Computed values

- tetragonal Zr₂CN(100) slab in P4/nmm, 9.8 Å film: LDA (remark: doubtful: it includes the strain energy of another functional's geometry) surface energy σ 3.42 J/m2
- rock-salt LiH(001) slab, 10.1 Å film: rSCAN surface energy σ 0.36 J/m2
- Al3NP2 in P3m1, (11-20) surface, 7.2 Å film: GGA-PBEsol surface energy σ 0.58 J/m2
- orthorhombic Mg₃Zn₂O₅(010) slab in Immm, 4.3 Å film: MACE-MPA-0 (machine-learned potential) surface energy σ 0.71 J/m2
- L12-ordered Au₃Cu(111) slab, 11.5 Å film: r2SCAN+D4 (remark: doubtful: it includes the strain energy of another functional's geometry) surface energy σ 1.23 J/m2
- hexagonal PbTi₃(0001) slab in P6₃/mmc, 9.4 Å film: SevenNet-l3i5 (machine-learned potential) surface energy σ 0.90 J/m2
- rhombohedral BAlP₂(112̄0) slab in R3m, 8.8 Å film: GGA-PBEsol surface energy σ 0.79 J/m2
- LiSc in P4/nmm, (100) surface, 4.8 Å film: BLYP (remark: doubtful: it includes the strain energy of another functional's geometry) surface energy σ 0.71 J/m2
- rhombohedral InGaPSb(112̄0) slab in R3m, 4.2 Å film: PBE+D3(BJ) (remark: doubtful: it includes the strain energy of another functional's geometry) surface energy σ 0.41 J/m2
- Zr2Ag in I4/mmm, (001) surface, 6.0 Å film: GGA-PBE (remark: doubtful: it includes the strain energy of another functional's geometry) surface energy σ 2.22 J/m2
- trigonal Ga₃P₂As(112̄0) slab in P3m1, 3.9 Å film: GGA-PBE surface energy σ 0.51 J/m2
- chalcopyrite AgInSe₂(110) slab, 8.8 Å film: PBE+D3(BJ) (remark: doubtful: it includes the strain energy of another functional's geometry) surface energy σ 0.45 J/m2
- cubic CoCu₂(311) slab in Fm3̄m, 4.9 Å film: GGA-PBEsol surface energy σ 0.47 J/m2
- theta-Al₂O₃(100) slab, 5.8 Å film: PET-OMat-S (machine-learned potential) surface energy σ 0.57 J/m2 [experimental value: Al2O3 (phase not stated): mean surface energy 0.9 J/m²]
- wurtzite AlN in P63mc, (11-20) surface, 7.8 Å film: GGA-PBE surface energy σ 2.23 J/m2
- FeCoB2 in Amm2, (010) surface, 4.3 Å film: GGA-PBE surface energy σ 3.18 J/m2
- tetragonal VTaC₂(110) slab in P4/mmm, 6.5 Å film: SevenNet-l3i5 (machine-learned potential) surface energy σ 1.77 J/m2
- face-centered cubic Ag(111) slab, 7.2 Å film: LDA (remark: doubtful: it includes the strain energy of another functional's geometry) surface energy σ 1.19 J/m2 [experimental value: Ag (Fm-3m): mean surface energy 1.1 J/m²]
- trigonal Pt₂Ga₃(0001) slab in P3̄m1, 20.9 Å film: GGA-PBEsol surface energy σ 1.25 J/m2
- monoclinic TiGeSi(001) slab in C2/c, 10.8 Å film: PET-MAD-S 1.6 (machine-learned potential) surface energy σ 1.67 J/m2
- B1 TiC(001) slab, 8.7 Å film: GGA-PBE surface energy σ 1.65 J/m2 [experimental value: TiC (Fm-3m): mean surface energy 1.19 J/m² (polycrystal)]
- rhombohedral SrCaBr₄(112̄0) slab in R3̄m, 7.8 Å film: PET-MAD-S 1.6 (machine-learned potential) surface energy σ 0.30 J/m2
- hexagonal Y₂Sc₂Si₃(112̄0) slab in P6̄m2, 4.7 Å film: r²SCAN surface energy σ 1.07 J/m2
- trigonal B₃As₂Sb(112̄0) slab in P3m1, 5.2 Å film: PET-OMAD-S+D3(BJ) (machine-learned potential) surface energy σ 1.76 J/m2
- orthorhombic Nb₂AsP(100) slab in Imm2, 5.0 Å film: GGA-PBEsol surface energy σ 2.69 J/m2
- tetragonal HfCoNiSi₂(100) slab in I4̄m2, 5.5 Å film: LDA (remark: doubtful: it includes the strain energy of another functional's geometry) surface energy σ 2.93 J/m2
- tetragonal Cu₄Zn(110) slab in I4/m, 4.1 Å film: r2SCAN+D4 (remark: doubtful: it includes the strain energy of another functional's geometry) surface energy σ 2.06 J/m2
- MnCoNi2 in F-43m, (110) surface, 7.9 Å film: MACE-MPA-0 (machine-learned potential) surface energy σ 1.78 J/m2
- trigonal AuAgSn₂(101̄0) slab in P3̄m1, 11.2 Å film: PET-MAD-S 1.6 (machine-learned potential) surface energy σ 0.70 J/m2
- ZrTiNbN3 in Imm2, (010) surface, 8.8 Å film: GGA-PBEsol surface energy σ 1.52 J/m2
- orthorhombic MoPt₂(001) slab in Immm, 4.1 Å film: PET-OMat-S (machine-learned potential) surface energy σ 2.25 J/m2
- CsInO2 in P63/mmc, (11-20) surface, 3.4 Å film: LAK (remark: doubtful: it includes the strain energy of another functional's geometry) surface energy σ 0.28 J/m2